Computed values

tantalum aluminum carbide (Ta₃Al₂C) (#213), O-on-C substitution (O_C), 1 of 4 replaced by vdW-DF-cx -> computed gap between filled and empty levels 0.000 eV
Ba₂SeTe (#123), (110) facet, 16.9 Å thick film by optB86b-vdW -> ionization energy 4.50 eV
W3RhB3 (Cmcm), neutral B vacancy (next to 2 B), 42-atom cell, from the pure elements by GGA-PBEsol -> formation energy 1.61 eV
intermetallic Ag₅Sn (#65) by r²SCAN -> volume 18.3 Å³/atom
chromium tin sulfide (Cr₄SnS₈) (#216) by DFT-LDA (remark: doubtful: it includes the strain energy of another functional's geometry) -> formation energy -0.70 eV/atom
lanthanum molybdenum oxide (La₂MoO₆) (#142), W-on-Mo substitution (W_Mo), 1 of 4 replaced by r²SCAN -> lattice constant a 5.798 Å, lattice constant c 32.16 Å, mean distance from the doped site to its 4 nearest neighbours 1.791 Å, change in volume per atom 0.047 %
ScTi4In5 (P4/mmm), (101) surface, 11.9 Å film by r²SCAN (remark: doubtful) -> surface energy 1.32 J/m2
hexagonal potassium bismuthide (#194), (0001) facet, 21.7 Å thick film by DFT-LDA -> electron affinity 1.60 eV
barium chromium sulfide (BaCrS₂) (#129), (100) facet, 9.1 Å thick film by HISS -> net magnetic moment 1.00 μB/atom
Ga₆PAs₃Sb₂ (#5), Cd-on-Ga substitution (Cd_Ga) (next to 2 As, 1 P and 1 Sb), 1 of 24 replaced by SevenNet-l3i5 (machine-learned potential) -> substitution energy 0.35 eV
Ag3HfF7 (Cm), Cl substituting for F (site 2 of 5), 14.3% Cl by GGA-PBEsol -> mean distance from the doped site to its nearest neighbour 2.362 Å, change in volume per atom 34.23 %
zirconium titanium nitride (Zr₂Ti₅N₇) (#139), W-on-Ti substitution (W_Ti) (site 3 of 3), 10% W-doped by r2SCAN+SOC -> density of states within about 0.4 eV of the Fermi level 0.396 states/eV per atom